{"formula": "solid Dy(thd)3(bipy)", "case": "molecular crystal, space group P-1, Z = 2 in the primitive cell", "xc": "r²SCAN-D4//rev-vdW-DF2", "remark": "the same calculation in rev-vdW-DF2 missed its lab check on differences between like compounds; melting and decomposition are ignored; this method overstates metal-organics' vapor pressures, on average over tenfold", "common logarithm of the equilibrium vapor pressure in Pa at 25 °C": -8.1, "common logarithm of the equilibrium vapor pressure in Pa at 175 °C": 2.2, "common logarithm of the equilibrium vapor pressure in Pa at 225 °C": 4.2, "common logarithm of the equilibrium vapor pressure in Pa at 275 °C": 5.9, "equilibrium sublimation temperature at p = 1 Torr [K]": 446}
{"formula": "Ir(acac)(COD) + BCl3 → Ir(COD)Cl + BCl2OC(CH3)(CHC(CH3)(O)) (gas phase)", "case": "acac: acetylacetonate, cod: 1,5-cyclooctadiene", "xc": "ωB97X-D3(BJ)", "S(TS) − ΣS(isolated starting reactants) at 298 K and 1 bar for step 2 of 2 on the singlet path [J/(mol K)]": -181.6, "ΔE_ZPE (separated reactants → transition state of singlet step 2 of 2) [kJ/mol]": 2.6}
{"formula": "ZrO2, tetragonal, S.G. P42/nmc, cation sites 6.25% Ca and 6.25% Mo", "case": "0 GPa, Zr28Ca2Mo2O64 quasirandom supercell, single configuration", "xc": "DFT (r2SCAN)", "remark": "not checked against measurements", "shortest pseudocubic lattice parameter [Å]": 5.108, "bpc (apc ≤ bpc ≤ cpc) [Å]": 5.139, "long-axis lattice parameter of the pseudocubic cell [Å]": 5.221}
{"formula": "oxygen vacancy in amorphous In–Ga–Zn–O (In:Ga:Zn = 3:1:1)", "case": "model 7 (168 atoms/cell), Fermi level at EC, reservoir ½O2", "xc": "DD-PBE0", "remark": "a learned potential made the glass; not checked against measurements", "min. E_f over sites (charge state +2) [eV]": 1.98}
{"formula": "ruthenium monosilicide", "sg": "Pm-3m", "case": "Ti_i migration", "xc": "RPBE on r²SCAN geometries", "remark": "not checked against measurements", "migration energy for three-dimensional diffusion [eV]": 2.07, "dissolution energy of Ti at the rate-limiting saddle point (reference: bulk titanium) [eV]": 7.18, "energy cost of the true interstitial over the most stable form, where it replaces a host atom on its site [eV]": 1.67, "interstitial migration energy Em along a path that never takes a substitutional site [eV]": 0.63}
{"formula": "Mg/Ge co-substituted GaN in the layered hexagonal phase, kept flat, with cation-site fractions of 25% and 25%, respectively", "case": "0 GPa, Ga24Mg12Ge12N48 quasirandom supercell, single configuration", "xc": "r²SCAN+rVV10", "volume/cation [Å3]": 22.15, "ratio of the c to the a lattice parameter": 1.345}
{"formula": "surface reaction HfNF3_ads → HfNF2_ads + F_ads on HfN(100), Hf/N termination", "xc": "optB88-vdW//rev-vdW-DF2", "remark": "this method puts whole depositions too far uphill", "surface reaction energy ΔE, each adsorbate in its own cell [eV]": 0.60}
{"formula": "C", "sg": "Fd-3m", "case": "Si on C's site next to a vacancy of C, net spin 1 μB at charge +1 and 2 μB at charge 0", "xc": "DD-r²SCAN", "remark": "such values missed their lab check", "Franck–Condon energy EFC in final charge state +1, from the ground-state geometry of initial charge state 0 [eV]": 0.07, "Huang–Rhys factor in charge state +1, starting from the geometry of charge state 0": 0.92, "ħω_eff, charge state q = +1, along the +1/0 configuration coordinate [meV]": 76, "Franck–Condon energy EFC in final charge state 0, from the ground-state geometry of initial charge state +1 [eV]": 0.08, "Huang–Rhys factor in charge state 0, starting from the geometry of charge state +1": 0.97, "ħω_eff, charge state q = 0, along the +1/0 configuration coordinate [meV]": 83}
{"formula": "amorphous Ga-Zn-O with Ga:Zn = 1:1", "case": "O atom (of those within 4 Å) whose 1s level changes most at an O vacancy holding two H (charge 0)", "xc": "DFT (r2SCAN)", "remark": "such values missed their lab check; a learned potential made the glass; some sites include a lasting rearrangement of the glass", "mean abs(C_Q) of ¹⁷O over 8 sites [MHz]": 4.79, "¹⁷O C_Q magnitude (min of 8 sites) [MHz]": 2.53, "maximum magnitude of the ¹⁷O quadrupolar coupling constant C_Q over 8 sites [MHz]": 5.54, "1σ variation over 8 sites in the unsigned ¹⁷O NMR quadrupolar coupling C_Q [MHz]": 1.06}
{"formula": "gas-phase dissociative electron attachment e⁻ + AsMe2(NHtBu) → AsMe2⁻ + NHtBu", "xc": "PBE0-D3(BJ)//ωB97X-D3(BJ)", "remark": "not checked against measurements", "Eth (thermochemical, 0 K) [eV]": 2.04}
{"formula": "an extra Cs atom in amorphous La2O3", "case": "charge +1, mean over cells", "xc": "DD-PBE0 on r²SCAN geometries", "remark": "not checked against measurements; a learned potential made the glass; a saddle is unconfirmed; a lower path may be missing; the glass settles at the lowest site, which raises the barrier", "migration barrier over 10 Å from the lowest-energy site [eV]": 3.29}
{"formula": "capacitor stack at 0 V (film: wurtzite Al0.86Sc0.14N (0001), both electrodes: W-terminated WN (0001))", "case": "8 cation planes thick, ordered alloy with zigzag chains of the rarer cation, NiAs-type WN strained to fit the film, abrupt single-domain model, at the interface that the polarization points away from", "xc": "r²SCAN+rVV10", "remark": "not checked against measurements", "distance along the interface normal from the film's last cations to the 1st electrode layer [Å]": 2.58, "intralayer buckling of the electrode's 1st layer [Å]": 0.18, "areal Bader charge density of the nearer half of the electrode [e/nm²]": 3.62, "mean Bader charge q_Bader of the film's outermost N [e]": -2.08, "signed distance from the film's outermost cation plane to its outermost nitrogen atom (outward positive) [Å]": 0.86}
{"formula": "α-cristobalite SiO2(101) with 4.9 Q3 silanols (single Si-OH) per nm²", "case": "reaction O-Sb(OEt)2* + Se(SiMe3)2 → O-Sb(OEt)(Se(SiMe3))* + SiMe3(OEt) (ligand swap with a co-reactant; following O-H* + Sb(OEt)3 → O-Sb(OEt)2* + EtOH; the grafted Sb is bonded to one O of the surface), in-plane supercell area 1.63 nm²", "xc": "r²SCAN+rVV10", "d(Sb-Se) of the new bond, product [Å]": 2.54}
{"formula": "V_C near the interface of SiO2 on the 4H polytype of SiC, (11-20) face", "case": "4H-SiC region, 0.7 Å from interface no. 1, 4 Si in the site's first coordination shell", "xc": "hybrid DFT (HSE06)", "remark": "one site in one model", "total spin magnetisation in charge state +2 [μ_B]": 0.00, "d(Si–Si), shortest across the vacancy in the +2 charge state [Å]": 2.32}
{"formula": "initially bare ZrN(100) after substitution of 4.8 N/nm² by O", "case": "reaction N(surface) + 1/2 O2(g) → O(surface) + 1/2 N2(g), 0.84 nm² slab cell", "xc": "r²SCAN+rVV10", "remark": "not checked against measurements", "mean reaction energy between zero coverage and this coverage [eV]": -1.78}
{"formula": "wurtzite zinc(II) oxide", "case": "In_Zn-Cu_Zn associate, charge +1, spin 1/2, about C1 symmetry, nucleus: O with 4 Zn at 1.96 to 1.97 Å, 5.03 Å from the atom with the most spin", "xc": "r²SCAN on HSE06 geometries", "remark": "in a test radical the isotropic part was over 25% off the all-electron value", "isotropic hyperfine parameter a for ¹⁷O [MHz]": -1.90, "A_dip(¹⁷O) (A∥ = A_iso + 2A_dip) [MHz]": -1.04}
{"formula": "elementary step NbBr5* → NbBr4* + Br* on the Si termination of NbSi2(10-12) at 9.8 nm⁻² H precoverage", "case": "slab cell with a surface area of 1.53 nm²", "xc": "harmonic transition-state theory on RPBE//rev-vdW-DF2", "remark": "the surface itself rearranges; the layer rearranges into a higher form than its reference, and a lower one may exist; may be too fast, as any rise to the separated fragments isn't counted", "log10 γ (reaction probability per gas-phase collision with the surface, no blocking by the layer, 300 °C)": -10.8}
{"formula": "4H-silicon carbide", "sg": "P63mc", "case": "H_i-O_C associate, at a hexagonal (h) C lattice site, total spin moment 0 μB in the +3 charge state and 1 μB in the +2 charge state", "xc": "DD-r²SCAN", "remark": "one charge is never the lowest (negative U); the pair isn't bound at some charges; other motions may carry the capture; the carrier moves to other atoms on the way, and a lower barrier may exist; one vibration describes it poorly; such barriers missed their lab check, and real ones can be far lower", "nonradiative electron capture barrier in the Marcus approximation, charge state +3 before capture [eV]": 0.34}
{"formula": "amorphous In-Ga-O with In:Ga = 1:2", "case": "Ga atom (bonded to 5 O; 3.05 Å from the defect) at an O vacancy holding two H (charge +2; as one H on metal and a hydroxyl; the missing O was bonded to 3 Ga; nearest metals Ga at 2.0 Å, Ga at 2.1 Å, Ga at 2.3 Å, Ga at 2.8 Å and Ga at 3.1 Å)", "xc": "DFT (r2SCAN)", "remark": "not checked against measurements; a learned potential made the glass; without the cell's charged background, about 0.2 eV higher per unit of positive charge; with the core hole its sign may differ", "Ga 1s XPS binding energy shift (initial-state approximation) referenced to the mean of all Ga sites in the defect-free film [eV]": 0.24, "initial-state Ga 1s core-level binding energy shift relative to the same atom in the defect-free structure [eV]": 0.21}
{"formula": "complex of one oxygen vacancy and 2 fluorine atoms near the a-HfO2/a-InGaZnO4 interface", "case": "d_int = 5.7 Å (in a-HfO2, from interface #1)", "xc": "DFT (r2SCAN)", "remark": "one site in one model; a lower structure may be missing; includes a wider rearrangement of the stack; not checked against measurements", "Eb (positive = bound) vs. 2 isolated interstitial F atoms 5.5 Å into a-HfO2, EF at the VBM of a-InGaZnO4 [eV]": 2.36}
{"formula": "pristine Co(0001)", "case": "Co atom (in C5H5Co; bonded to 5 C, and to 3 Co of the surface) of the adsorbed product of the step Co(C5H5)(CO)* → Co(C5H5)* + CO* (earlier: CoCp(CO)2 dissociates at its bond to CO), surface coverage 1.19 nm⁻²", "xc": "r²SCAN ΔSCF on r²SCAN+rVV10 geometries", "remark": "not checked against measurements; the product may have lower forms; about the mean of a spin-split line; less sure for a transition metal in a compound", "core-level Co 2p3/2 binding-energy shift (relative to Co bonded to 7 C in gaseous CoCp(CO)2, after adding the adsorbate-free surface's work function) [eV]": -2.98, "initial-state part of the Co 2p3/2 shift (relative to Co bonded to 7 C in gaseous CoCp(CO)2, after adding the adsorbate-free surface's work function) [eV]": 0.52, "final-state (screening) part of the Co 2p3/2 shift (relative to Co bonded to 7 C in gaseous CoCp(CO)2, after adding the adsorbate-free surface's work function) [eV]": -3.50}
{"formula": "short-circuited Mo(110)/wurtzite Al0.67Sc0.33N(0001)/Mo(110) capacitor", "case": "8 cation planes thick, ordered alloy with zigzag chains of the rarer cation, bcc Mo strained to fit the film, abrupt single-domain model, polarized from bottom to top, with one N moved from the film's outermost layer into the electrode at the bottom interface, one per 83 Å², neutral cell", "xc": "r²SCAN+rVV10", "remark": "not checked against measurements; includes a change in the film far from the defect; includes a slide or shear of the stack", "total-energy change for uptake of that nitrogen atom by the electrode [eV]": 1.60}
{"formula": "anatase titania", "case": "point defect Ni_Ti, q = +2, S = 1, approximate C2 symmetry", "xc": "hybrid DFT (HSE06)", "remark": "a lower, rearranged state exists", "total nickel spin population [electrons]": 0.00, "total oxygen spin population [electrons]": 2.06, "total titanium spin population [electrons]": -0.06}
{"formula": "Si0.5Ge0.5(100)-(2×1), with one H on each dimer atom", "case": "C atom (in C4H9O; bonded to O and 3 C) of reacted tBuOH (split into C4H9O (on Si) and H (on Ge)), coverage 0.82 per nm²", "xc": "HSE06 ΔSCF on r²SCAN+rVV10 geometries", "remark": "not checked against measurements; one random arrangement of the alloy; other products may be lower", "core-level C 1s binding-energy shift (relative to C bonded to O and 3 C in gaseous tBuOH) [eV]": -0.87}
{"formula": "bare (110) face of In0.5Ga0.5As", "case": "surface Ga atom (bonded to 2 As, and to O of the adsorbate; 0.8 Å below the adsorbate-free surface's top heavy atom) beside adsorbed atomic O, surface coverage 0.69 nm⁻²", "xc": "PBEsol ΔSCF on r²SCAN+rVV10 geometries", "remark": "its lab check passed, but had no case like this; the alloy is an ordered stand-in; its calibration, in a metal, may not carry over; a bond of the surface opens", "Ga 2p3/2 core ionization energy (relative to the vacuum level of the surface with no adsorbate, calibrated using one experimental peak) [eV]": 1121.88}
{"formula": "pristine hexagonal La2O3(0001)", "case": "C atom (bonded to 3 H and C; one of 2 alike) of intact adsorbed iPrOH, surface coverage 0.83 nm⁻²", "xc": "r²SCAN ΔSCF on r²SCAN+rVV10 geometries", "remark": "not checked against measurements; a little less sure, as it converged slowly", "core-level C 1s binding-energy shift relative to C bonded to 3 H and C in gaseous iPrOH, a mean over 2 such atoms [eV]": -1.07, "final-state (screening) part of the C 1s shift (relative to C bonded to 3 H and C in gaseous iPrOH, a mean over 2 such atoms) [eV]": -1.02}
{"formula": "monoclinic hafnium dioxide", "sg": "P21/c", "case": "W_Hf-Si_Hf associate, charge -1, spin 1/2, about C1 symmetry, nucleus: W with 7 O at 2.04 to 2.18 Å, part of the defect and with the most spin", "xc": "DD-PBE0 on HSE06 geometries", "remark": "transition-metal guests' couplings missed their lab check; may be spin-contaminated; the orbital term is left out, and may be large; the isotropic part lacks core polarization", "dipolar hyperfine constant T(¹⁸³W) (A∥ = A_iso + 2T) [MHz]": -18.6}
{"formula": "Co(CO)3(NO) on the Co/Si-terminated (100) surface of CoSi at an initial I coverage of 4.3 atoms nm⁻²", "case": "slab cell with a surface area of 1.17 nm²", "xc": "rev-vdW-DF2", "remark": "the surface itself rearranges; an adsorbed state may be short-lived", "minimum bond length from adsorbed-species oxygen to surface cobalt [Å]": 2.03, "d_max(Co-C) within the adsorbate [Å]": 2.23, "d_max(C-O) within the adsorbate [Å]": 1.17, "Co–N bond length in the adsorbate [Å]": 1.94, "N–O bond length in the adsorbate [Å]": 1.56}
{"formula": "N3Ta4", "sg": "I4/mmm", "case": "point defect C_i, energetically preferred site, C with 6 neighboring Ta", "xc": "DFT (r2SCAN)", "closest C-Ta contact [Å]": 2.10, "distance from C to the nearest ideal Ta lattice site [Å]": 1.98}
{"formula": "pristine Ni(111)", "case": "O atom (in ClMoO2; bonded to Mo, and to Ni of the surface) of reacted MoO2Cl2 (split into ClMoO2 (on Ni) and Cl (on Ni)), surface coverage 1.20 nm⁻²", "xc": "PBEsol ΔSCF on r²SCAN+rVV10 geometries", "remark": "its lab check passed, but had no case like this; other products may be lower", "EB(O 1s) (EF = 0, calibrated to one experimental line) [eV]": 530.23}
{"formula": "neutral aqueous hydrolysis of In(OH)2(H2O)–AsH2 (a cluster mimicking InAs) at the In–As bond", "case": "with 1 more explicit water, in pure H2O, by hydrolysis", "xc": "ωB97M-V/SMD//B3LYP-D4", "remark": "this method missed its lab check; includes the metal's uptake of water; the metal may hold too few waters", "relative electronic energy of the pre-reactive complex (separated reactants set to zero) [kJ/mol]": -54.0, "electronic energy of the first transition state relative to the separated reactants (3 H transfers) [kJ/mol]": 71.2, "electronic energy of the intermediate relative to the separated reactants (with the bond whole and no new group other than water on the metal) [kJ/mol]": 9.5, "electronic energy of the second transition state (In–As bond breaking) with respect to the isolated reactants [kJ/mol]": 26.2}
{"formula": "one Zr atom on free-standing monolayer 1T-HfSe2 with two Se vacancies, one in each face and as close as they can be", "xc": "RPBE on r²SCAN+rVV10 geometries", "remark": "not checked against measurements; the empty opening is metastable; assumes that the spin changes freely", "barrier to cross the sheet from its landing position [eV]": 1.31, "penetration barrier through the sheet from the most stable site [eV]": 1.32}